GGA-PBEsol run on NbAg2 (P6/mmm, hexagonal) finished: electronic density of states near the Fermi level (within about 0.2 eV) = 0.315 states/eV per atom, average Fermi velocity = 5.054 10⁵ m/s
HSE06 hybrid DFT run on InAlPBi (P3m1, trigonal) finished: electronic density of states near the Fermi level (within about 0.2 eV) = 0.096 states/eV per atom
r2SCAN+rVV10 run on Au4Pb (I4/mmm, tetragonal) finished: electronic density of states near the Fermi level (within about 0.2 eV) = 0.313 states/eV per atom
LAK run on BAl3N2P2 (P3m1, trigonal) finished: electronic density of states near the Fermi level (within about 0.2 eV) = 0.098 states/eV per atom
DFT-LDA run on BaFeRhO6 (P312, trigonal), at 1.5 GPa finished: electronic density of states near the Fermi level (within about 0.2 eV) = 0.322 states/eV per atom, near-E_F spin polarization = 25.45 %, highest spin moment of any atom = 1.636 μB
GGA-PBEsol run on CdCu2ZnO4 (Cmmm, orthorhombic) finished: electronic density of states near the Fermi level (within about 0.2 eV) = 0.430 states/eV per atom
rSCAN run on MnFePtNi (P4mm, tetragonal), at 12 GPa (remark: not the ground state; doubtful: the cell's symmetry or starting geometry may have kept it from a lower structure) finished: electronic density of states near the Fermi level (within about 0.2 eV) = 0.593 states/eV per atom, average Fermi velocity = 3.956 10⁵ m/s, near-E_F spin polarization = -51.73 %, highest spin moment of any atom = 3.504 μB
HSE06 hybrid DFT run on ZrAgGa (P6_3/mmc, hexagonal), cell parameters taken from ZrCuGa finished: electronic density of states near the Fermi level (within about 0.2 eV) = 0.561 states/eV per atom
r2SCAN meta-GGA run on CaCoSb2 (P4/nmm, tetragonal), at 4 GPa finished: electronic density of states near the Fermi level (within about 0.2 eV) = 0.512 states/eV per atom, near-E_F spin polarization = -1.85 %, highest spin moment of any atom = 0.900 μB
GGA-PBEsol run on Pd7Al (I4/mmm), -1.6% biaxial strain in the (001) plane finished: electronic density of states near the Fermi level (within about 0.2 eV) = 1.093 states/eV per atom, mean in-plane stress (negative in compression) = -3.219 GPa
r2SCAN+rVV10 run on WRuCu (I4mm, tetragonal) finished: electronic density of states near the Fermi level (within about 0.2 eV) = 0.867 states/eV per atom, average Fermi velocity = 2.281 10⁵ m/s
r2SCAN meta-GGA run on NbMo (Imm2, orthorhombic) finished: electronic density of states near the Fermi level (within about 0.2 eV) = 0.608 states/eV per atom
r2SCAN+D3(BJ) run on CuRuI6 (C2/m, monoclinic) finished: electronic density of states near the Fermi level (within about 0.2 eV) = 1.008 states/eV per atom
GGA-PBEsol run on Gd2AgZn (P4/mmm, tetragonal), (001) biaxial strain, ε = +2% finished: electronic density of states near the Fermi level (within about 0.2 eV) = 0.868 states/eV per atom, average Fermi velocity = 2.974 10⁵ m/s, near-E_F spin polarization = -4.68 %, highest spin moment of any atom = 7.133 μB, total energy per atom referenced to zero strain = 4.533 meV/atom, mean in-plane stress (negative in compression) = 1.652 GPa
DFT-LDA run on fcc Fe (Fm-3m) finished: electronic density of states near the Fermi level (within about 0.2 eV) = 1.539 states/eV per atom, average Fermi velocity = 3.935 10⁵ m/s, highest spin moment of any atom = 0.001 μB, near-E_F spin polarization = -39.53 % [experimental value: ordered moment 0.7 μB (fcc, for Fe, metastable fcc phase)]
SOGGA run on USn (R-3m) finished: electronic density of states near the Fermi level (within about 0.2 eV) = 2.171 states/eV per atom, average Fermi velocity = 2.512 10⁵ m/s, near-E_F spin polarization = 51.07 %, highest spin moment of any atom = 1.740 μB
r2SCAN meta-GGA run on Ag4Zn3 (I4/mmm, tetragonal) finished: electronic density of states near the Fermi level (within about 0.2 eV) = 0.236 states/eV per atom
BEEF-vdW run on La3LuBiSb3 (Amm2, orthorhombic), (001) biaxial strain, ε = +0.75% finished: electronic density of states near the Fermi level (within about 0.2 eV) = 0.121 states/eV per atom
r2SCAN+rVV10 run on Mo3Ir2Cu3 (R32, rhombohedral) finished: electronic density of states near the Fermi level (within about 0.2 eV) = 0.678 states/eV per atom
LDA (VWN) run on TiAl3N4 (Pm-3m, cubic), cell parameters taken from Al3InN4 finished: electronic density of states near the Fermi level (within about 0.2 eV) = 0.207 states/eV per atom, highest spin moment of any atom = 0.000 μB
LAK run on IrNiSi4 (R-3m, rhombohedral), +1.6% axial strain in the [0001] direction finished: electronic density of states near the Fermi level (within about 0.2 eV) = 0.182 states/eV per atom
GGA-PBEsol run on LiSc2CSn (P4/mmm) finished: electronic density of states near the Fermi level (within about 0.2 eV) = 0.402 states/eV per atom
DFT-LDA run on W2Zr3N5 (P-6m2, hexagonal), cell parameters taken from W2Mo3N5 finished: electronic density of states near the Fermi level (within about 0.2 eV) = 0.224 states/eV per atom
DFT-LDA run on Mg4IrPtAl2 (P-6m2, hexagonal), at 6 GPa finished: electronic density of states near the Fermi level (within about 0.2 eV) = 0.438 states/eV per atom
r2SCAN meta-GGA run on RbRuTe2 (C2/c), at 1.5 GPa finished: electronic density of states near the Fermi level (within about 0.2 eV) = 0.604 states/eV per atom
r2SCAN meta-GGA run on CoIr3Ge2 (P-6m2, hexagonal) finished: electronic density of states near the Fermi level (within about 0.2 eV) = 0.584 states/eV per atom
r2SCAN meta-GGA run on Ti2NbPt (Ama2, orthorhombic) finished: electronic density of states near the Fermi level (within about 0.2 eV) = 0.734 states/eV per atom
r2SCAN meta-GGA run on Cr3Ga (Pm-3n, cubic) finished: electronic density of states near the Fermi level (within about 0.2 eV) = 0.671 states/eV per atom
rSCAN run on 1T-MoS2 (P-3m1, trigonal), at 1 GPa finished: electronic density of states near the Fermi level (within about 0.2 eV) = 0.398 states/eV per atom, average Fermi velocity = 4.024 10⁵ m/s
r2SCAN meta-GGA run on Mo5Al2 (R-3m, rhombohedral) finished: electronic density of states near the Fermi level (within about 0.2 eV) = 0.600 states/eV per atom
DFT-LDA run on Ni2AuZn (P4/mmm, tetragonal) finished: electronic density of states near the Fermi level (within about 0.2 eV) = 1.011 states/eV per atom, average Fermi velocity = 2.659 10⁵ m/s, near-E_F spin polarization = -27.58 %, highest spin moment of any atom = 0.191 μB
GGA-PBEsol run on NbZrW2C4 (P2/m) finished: electronic density of states near the Fermi level (within about 0.2 eV) = 0.349 states/eV per atom, shear modulus (VRH average) = 214.5 GPa, Hill-averaged Young's modulus = 529.7 GPa, ν_H = 0.235, longitudinal sound velocity v_l (polycrystalline) = 7.367 km/s, transverse sound velocity v_t of the polycrystalline aggregate = 4.337 km/s